Simulation summary

At the PBEsol level, UPt [Cmcm] (+2.4% biaxial strain in the (001) plane) (remark: doubtful: a label or description may not fit the structure that was computed) shows a lowest zone-centre optic mode frequency (negative when imaginary) of 62.14 cm^-1. According to PET-OMat-S (machine-learned potential), Ag₄RuSc₅ [P4/mmm] has a lowest zone-centre optic mode frequency (negative when imaginary) of 47.09 cm^-1. According to PBEsol, TaNbSn4 [I422] has a lowest zone-centre optic mode frequency (negative when imaginary) of 91.71 cm^-1. According to r²SCAN, Ti₂HfP₄ [Immm] has a lowest zone-centre optic mode frequency (negative when imaginary) of 65.51 cm^-1. At the PBEsol level, AgSbTe [Pnma] shows a lowest zone-centre optic mode frequency (negative when imaginary) of 16.39 cm^-1. At the EAM (force field) level, Cu₂Pt₃ [R3̄m] shows a lowest zone-centre optic mode frequency (negative when imaginary) of 45.73 cm^-1. According to r²SCAN, ThFe2Si2 [I4/mmm] (-1.2% uniaxial strain along [100]) has a lowest zone-centre optic mode frequency (negative when imaginary) of 130.4 cm^-1. According to MACE-MPA-0 (machine-learned potential), InAgEr [P6̄2m] has a lowest zone-centre optic mode frequency (negative when imaginary) of 47.59 cm^-1. At the SevenNet-0 (machine-learned potential) level, ZnCd₂Se₂Te [I4̄m2] shows a lowest zone-centre optic mode frequency (negative when imaginary) of 38.10 cm^-1. At the HSEsol level, Pt₅Rh [Cmmm] shows a lowest zone-centre optic mode frequency (negative when imaginary) of 105.3 cm^-1. At the HSE06+D3(BJ) level, S [I4/mmm] (under 1 GPa pressure) shows a lowest zone-centre optic mode frequency (negative when imaginary) of 206.2 cm^-1. At the PET-OMAD-S (machine-learned potential) level, Bi₃In₅S₃ [Pmm2] shows a lowest zone-centre optic mode frequency (negative when imaginary) of 19.25 cm^-1.